Compound & Symmetry & Case & Method & Remark & Result \\
\hline
Hf$_3$SnO$_8$ & P-4m2, No. 115 & at 2 GPa & PET-OMat-S (machine-learned potential) & - & volume 11.3 Å³/atom \\
ordered SnGe$_{0.5}$Si$_{1.5}$N$_4$ & Pm, No. 6 & +1.5% shear strain between [010] and [100] & PBE & doubtful & directional harmonic mean hole mass ⟨1/m$_h$*⟩⁻¹ 1.600 m0 \\
SbB$_3$N$_4$ & P-6m2, No. 187 & - & MACE-MPA-0 (machine-learned potential) & doubtful: it includes the strain energy of another functional's geometry & formation enthalpy 1.11 eV atom⁻¹ \\
ordered W$_{0.5}$Mo$_{0.5}$Co$_3$ & P-6m2, No. 187 & +1.5% uniaxial strain along [11-20] & EAM (force field) & - & strain energy E$_s$ -44.75 meV per atom; σ$_{uniaxial}$ (tensile > 0) -9.923 GPa \\